According to the Bethe-Salpeter equation for an X-ray absorption spectrum (on r2SCAN's bands), (NF4)(HF2) (I-4m2) has a BSE-calculated cross-section σ at the first peak of the nitrogen K-edge NEXAFS spectrum of 30.466 Mb. At the the Bethe-Salpeter equation for an X-ray absorption spectrum (on r2SCAN's bands) level, HCN (Imm2) shows a BSE-calculated cross-section σ at the first peak of the nitrogen K-edge NEXAFS spectrum of 10.502 Mb. According to the Bethe-Salpeter equation for an X-ray absorption spectrum (on r2SCAN's bands), CH3NH3F (R3m) has a BSE-calculated cross-section σ at the first peak of the nitrogen K-edge NEXAFS spectrum of 3.909 Mb. At the the Bethe-Salpeter equation for an X-ray absorption spectrum (on r2SCAN's bands) level, monoclinic NO3Br (#11) shows a BSE-calculated cross-section σ at the first peak of the nitrogen K-edge NEXAFS spectrum of 7.213 Mb. According to the Bethe-Salpeter equation for an X-ray absorption spectrum (on r2SCAN's bands), triclinic (N2O4)(Br2) (#2) has a BSE-calculated cross-section σ at the first peak of the nitrogen K-edge NEXAFS spectrum of 6.857 Mb.